Simulation summary

MnGe5Ta2O16 (space group Pmmm)
functional: a learned potential, on a structure that the potential relaxed and DFT didn't
equilibrium volume V0 from ML force field relaxation only (no DFT relaxation): 10.08 Å³ per atom
energy of formation ΔEf from a machine-learned interatomic potential at the geometry optimized with that potential rather than DFT: -2.253 eV per atom
ΔE_MLIP vs. competing phases (MLIP-relaxed, not DFT-relaxed): 102 meV per atom

MgS2O7 (space group C2)
functional: r2SCAN
ion-clamped dielectric constant (r²SCAN): 2.14